Task: estimate the r²SCAN+rVV10 result for a Ta atom (in Cl3Ta; bonded to 3 Cl, and to 4 Ta of the surface) of reacted TaCl5 (split into Cl3Ta (on Ta) and 2 × Cl (on Ta)) on pristine Ta(110) (surface concentration Γ = 0.81 nm⁻²) (remark: other products may be lower).
Answer: minimum Ta–Cl bond length 2.30 Å, max. Ta-Cl bond distance 2.57 Å, shortest bond length Ta-Ta (to the surface) 2.57 Å, longest bond length Ta-Ta (to the surface) 3.21 Å and z − z(top heavy atom of the adsorbate-free surface) 2.1 Å